CHNH₂(ads) → CHNH(ads) + H(ads) on Al/Cu-terminated η2-CuAl(001) in the b < c < a axis setting
functional: optB88-vdW//rev-vdW-DF2
remark: the same calculation in rev-vdW-DF2 missed its lab check
energy barrier for the surface reaction from the adsorbed initial state: 0.99 eV

InP (space group #216), ordered Sb-for-P substitution (1 per 8 P sites), neutral In₈P₇Sb supercell, space group F4̄3m, uniaxial tension along [111], all other stress components relaxed
functional: PBEsol
remark: not checked against measurements; earlier instabilities weren't tested
tensile σ_ideal (first true-stress peak): 11.2 GPa
engineering tensile strain at peak stress: 16.4 %
Δσ_ideal/σ_ideal(pure host): -10.7 %

amorphous In-Ga-Zn oxide (In:Ga:Zn = 1:1:2), O atom (neighbours Zn at 1.92 Å (which has 3 O), Ga at 1.93 Å (4 O), Zn at 2.11 Å (5 O), In at 2.17 Å (6 O); 2.55 Å from the defect) at an O vacancy holding one H (charge -1; as H on metal; the missing O was bonded to 1 In, 1 Ga and 2 Zn; nearest metals In at 1.7 Å, Zn at 2.1 Å, Zn at 2.2 Å, Ga at 2.6 Å and Ga at 3.5 Å)
functional: LAK ΔSCF on r²SCAN geometries
remark: not checked against measurements; a learned potential made the glass; metals trap two of the electrons, and in HSE06 such forms are almost never as stable as charge +1; without the cell's charged background, about 0.2 eV higher per unit of positive charge
EB(O 1s) − ⟨EB(O 1s, defect-free film)⟩: -0.24 eV

cubic ZnS, hydrogen-vacancy pair (Hᵢ–V_S), charge -1, C2v symmetry, local vibrational mode: the highest of 3, an asymmetric Zn-H-Zn stretch
functional: RPBE at r²SCAN's lattice
remark: the cell may be too small; rough, as the stretch pulls hard on its neighbours
vibrational wavenumber in the harmonic approximation using a cell with 64 sites and a single k point: 1699 1/cm

amorphous HfO₂ with 6.7 OH per nm², then with OH replaced by Br at 0.8 per nm², recoil ejection of HfBr from the surface, HfBr recoiling as a unit along the outward normal, bound to the surface by 6 Hf–O bonds, its Hf initially 2.37 Å below the uppermost atom, 1.19 nm² supercell at 0 K
functional: PBEsol on r²SCAN geometries
remark: not checked against measurements; a learned potential made the glass
frozen-geometry removal energy E_rem of neutral HfBr: 20.78 eV

wurtzite AlN (space group P63mc), interstitial Cr, charge +3, 3 unpaired electrons, no free-carrier scattering, 1e20 defects/cm³
functional: r²SCAN + T-matrix and Boltzmann transport
remark: this method missed its lab check on dopants that give free carriers; the defect's scattering is probably a little low; leaves out scattering by the defect's spin or reorientation
average phonon-defect relaxation rate 1/τ at 2 THz, force-constant change only: 0.45 ns⁻¹
average phonon-defect relaxation rate 1/τ at 3 THz, force-constant change only: 3.1 ns⁻¹
average phonon-defect relaxation rate 1/τ at 4 THz, force-constant change only: 18 ns⁻¹
average phonon-defect relaxation rate 1/τ at 6 THz, force-constant change only: 96 ns⁻¹
average phonon-defect relaxation rate 1/τ at 8 THz, force-constant change only: 150 ns⁻¹
average phonon-defect relaxation rate 1/τ at 12 THz, force-constant change only: 230 ns⁻¹

HfO₂ in the orthorhombic Pbcn structure with 6.25% Mg and 12.5% Ta substitution on the cation sublattice, zero pressure, one Hf₂₆Ta₄Mg₂O₆₄ SQS
functional: r²SCAN+rVV10
effective coordination of Ta atoms: 5.7
mean bond distance of Ta to its bonded neighbours: 1.984 Å
effective coordination of Hf atoms: 5.7
mean bond distance of Hf to its bonded neighbours: 2.076 Å
effective coordination of Mg atoms: 5.8
mean bond distance of Mg to its bonded neighbours: 2.104 Å

gas-phase formation of Ti(SiCl₃)(CH₃)Cl₂ and HCl from Ti(CH₃)Cl₃ and SiHCl₃ by silylation
functional: transition-state theory with Eckart tunneling on ωB97M-V//ωB97X-D3(BJ)
remark: not checked against measurements
log10 of the reaction efficiency k/k_coll at 100 °C in the high-pressure limit: -33.4
log10 of the reaction efficiency k/k_coll at 200 °C in the high-pressure limit: -27.6
log10 of the reaction efficiency k/k_coll at 300 °C in the high-pressure limit: -23.8
log10 of the reaction efficiency k/k_coll at 400 °C in the high-pressure limit: -21.1

monolayer WS₂ capped with amorphous HfO₂, Hf atom (bonded to 6 O at 2.02 to 2.46 Å; 2.1 Å from the defect's centre; 2.0 Å into the amorphous HfO2 from the interface) at an O dangling bond (backed by one Hf) (charge -1; 2.0 Å into the amorphous HfO2 from the interface) in a stack
functional: r²SCAN ΔSCF on HSE06+D3(BJ) geometries
remark: atoms' shifts narrowly missed their lab check; one small model of the interface; the frozen core made Hf's shifts 21% too large in test molecules
ΔBE(Hf 4f) vs. the interior mean of defect-free amorphous HfO₂: -0.40 eV

reaction Ru(CH2CHCHCH2)(PhEt)* → Ru(cyclo[C(CHCH3)CHCHCHCHCH])(CH2CHCHCH2)* + H* on Ru(0001) precovered with 1.3 PhEt per nm², 1.59 nm² cell, PhEt: ethylbenzene
functional: rev-vdW-DF2
remark: this method missed its lab check on clean surfaces' barriers; an adsorbate's ring lies on the surface, and has nearly left its metal
energy barrier for the surface reaction from the adsorbed initial state: 0.43 eV

bond scission in a free Nb(CF₃)Cl₄ molecule to form NbCl₄ and CF₃
functional: PBE0-D3(BJ)//ωB97X-D3(BJ)
remark: not checked against measurements
BDE at 0 K: 1.34 eV

the aqueous oxidation of the Si-Si bond of Si(OH)3-Si(SiH3)3 (a cluster model of silicon) by H2O2, 3 further explicit waters, etchant at 1 mol/L, multistep oxidation
functional: ωB97M-V/SMD//B3LYP-D4
remark: this method missed its lab check; in ωB97M-V/SMD it lies below a neighboring minimum, so is no barrier from that side
relative Gibbs energy of TS1 (Si-O bond forming and H transfer, 25 °C, separated reactants taken as zero): 72.6 kJ/mol

amorphous In-Ga oxide (In:Ga = 3:1), In atom (bonded to 6 O at 2.10 to 2.25 Å), defect-free, quenched sample 5
functional: r²SCAN with semicore states
remark: such values missed their lab check, which had only other elements; a learned potential made the glass
¹¹⁵In nuclear quadrupole coupling constant (C_Q): 129 MHz

HfO₂ on SiO₂/Si(110), O atom (bonded to 4 Hf at 2.03 to 2.77 Å; 2.6 Å from the defect's centre; 1.1 Å into the amorphous HfO2 from the SiO2/HfO2 interface nearest the channel's upper face) at an O vacancy (charge 0; 1.5 Å into the amorphous HfO2 from the SiO2/HfO2 interface nearest the channel's upper face) in a stack
functional: HSE06
remark: one small model of the interface
IAO atomic charge of oxygen in the electronic ground state: -0.78 e

amorphous In-Ga-Zn oxide (In:Ga:Zn = 5:1:6), O atom (bonded to 1 In and 2 Zn; 3.62 Å from the defect) at an O vacancy holding two H (charge +2; as one H on metal and a hydroxyl; the missing O was bonded to 1 In and 2 Zn; nearest metals Zn at 1.9 Å, Zn at 2.0 Å, In at 2.2 Å, Zn at 2.7 Å and Zn at 3.1 Å)
functional: HSE06 on r²SCAN geometries
remark: such values missed their lab check; a learned potential made the glass
¹⁷O C_Q: 4.38 MHz

Al₂O₃/As-terminated In₀.₅Ga₀.₅As(001), As atom (bonded to 1 H at 1.53 Å, 2 Ga at 2.49 to 2.50 Å and 1 In at 2.66 Å; bonded to the added H; 9.7 Å into the In0.5Ga0.5As from the other interface) at interstitial H (charge +1; 9.0 Å into the In0.5Ga0.5As from the interface) in a stack
functional: HSE06 ΔSCF
remark: atoms' shifts narrowly missed their lab check; one small model of the interface; the alloy is an ordered stand-in
As 3d core-level shift relative to the mean binding energy inside defect-free In₀.₅Ga₀.₅As: 0.89 eV